MgO (magnesium oxide) (#225), P(O), net magnetization 2 μB (q = +1), 1 μB (q = 0); HSE06 (remark: such values missed their lab check); emission width at 0 K (hole capture at charge 0): 0.58 eV
gaseous AlEtCl2⁺, doublet, cation of: dichloro(ethyl)aluminium; ωB97X-D3(BJ); Hirshfeld charge on the Al atom: 0.69 e; Hirshfeld charge on the ethyl ligand: 0.44 e; Hirshfeld charge on each Cl atom: -0.06 e; Hirshfeld spin population on the Al atom: 0.14; Hirshfeld spin population on the ethyl ligand: 0.76; Hirshfeld spin population on each Cl atom: 0.05
bridged organosilica glass (SiCOH) with 25% CH2 and 75% O bridges (simulated as Si32C16O48H32), one CO molecule; r2SCAN on r2SCAN+rVV10 geometries (remark: not checked against measurements; the glass is a bond-switching model); solution energy at the lowest site (from the free gas, negative if bound, median over 5 cells): -0.10 eV
HF on non-crystalline Si3N4 with surface densities of 4.3 F and 4.3 NH per nm², molecular adsorbate, areal density 0.86 nm⁻²; CCSD(T)-corrected RPA+rSE//r2SCAN+rVV10 (remark: not checked against measurements; one small patch, and a learned potential made the glass; the surface is metastable, as it has a lower form); adsorption energy (negative if bound): -0.50 eV
Al2O3 (amorphous) on Ga2O3(-201) (β phase), O atom (bonded to 2 Al at 1.94 to 2.06 Å and 2 Ga at 1.94 to 2.02 Å; 0.7 Å into the amorphous Al2O3 from the interface) in a stack; HSE06 (remark: one small model of the interface; the glass has partly ordered); intrinsic-atomic-orbital (IAO) charge of O (ground state): -0.79 e
free-standing 2H-WSe2 monolayer with Au at the W site; HSE06 (remark: such values missed their lab check); transition level above valence band (-1/-2): 2.24 eV; transition level below conduction band (-1/-2): -0.16 eV; transition level relative to the vacuum level (-1/-2): -3.24 eV
gas-phase dissociative electron attachment e⁻ + HNMe2 → CH2NHMe⁻ + H, parent molecule: dimethylamine; r2SCAN-D4//ωB97X-D3(BJ) (remark: not checked against measurements); thermochemical threshold energy at 0 K: 4.32 eV
reaction MoO2F2(g) + 8/3 BH3(g) → Mo(s) + 2/3 BF3(g) + 2 BH2OH(g) + H2(g); rev-vdW-DF2 (remark: this method missed its lab check, putting depositions too far uphill); electronic reaction energy: -5.21 eV; reaction free energy with each gas at 1 bar (200 °C): -4.84 eV; reaction free energy with each gas at 1 bar (300 °C): -4.81 eV; reaction free energy with each gas at 1 bar (400 °C): -4.78 eV